- Cu1 Ni1 Pd1 (#107): PBEsol density of states within about 0.4 eV of the Fermi level 1.311 states/eV per atom, spin polarisation near the Fermi level -40.01 %, largest spin moment on one atom 0.529 μB
- Ag6 Sb1 Sn1 (#123), cadmium incorporated on the tin sublattice, site fraction 1/4: r²SCAN+SOC (remark: doubtful) density of states within about 0.4 eV of the Fermi level 0.288 states/eV per atom
- Ca3 Pd2 (#148), neutral vacancy on the calcium sublattice (4-fold site), periodic cell with 30 atoms: BEEF-vdW density of states within about 0.4 eV of the Fermi level 0.446 states/eV per atom
- Pd5 Sn1 (#12), indium incorporated on the palladium sublattice (site 3 of 3), site fraction 1/30: HSE06 density of states within about 0.4 eV of the Fermi level 0.368 states/eV per atom
- Nb1 Pt2 (#71), antimony incorporated on the platinum sublattice, site fraction 1/18: PBEsol density of states within about 0.4 eV of the Fermi level 0.520 states/eV per atom
- Co1 Ga1 Ir1 Sc1 (#216), niobium incorporated on the scandium sublattice, site fraction 1/8: r²SCAN+rVV10 density of states within about 0.4 eV of the Fermi level 0.367 states/eV per atom, spin polarisation near the Fermi level 26.70 %, net spin moment of the cell 3.254 μB, largest spin moment on one atom 0.980 μB
- Ni4 Ti3 (#148), iron incorporated on the nickel sublattice (8-fold site), site fraction 1/16: HSE06 density of states within about 0.4 eV of the Fermi level 0.490 states/eV per atom
- Cu1 Rh2 Zr1 (#225), neutral vacancy on the zirconium sublattice, periodic cell with 32 atoms: WC density of states within about 0.4 eV of the Fermi level 0.800 states/eV per atom
- Co1 Ti4 Zr1 (#123): HSE03 density of states within about 0.4 eV of the Fermi level 0.858 states/eV per atom, spin polarisation near the Fermi level 0.32 %, largest spin moment on one atom 1.529 μB
- NaCl-type gallium monotelluride, boron incorporated on the tellurium sublattice, 3.7% B doping: PBEsol density of states within about 0.4 eV of the Fermi level 0.376 states/eV per atom
- A15 Ta3Au, iridium incorporated on the gold sublattice, site fraction 1/8: LDA density of states within about 0.4 eV of the Fermi level 1.059 states/eV per atom
- IrB (Pnma): HSEsol density of states within about 0.4 eV of the Fermi level 0.077 states/eV per atom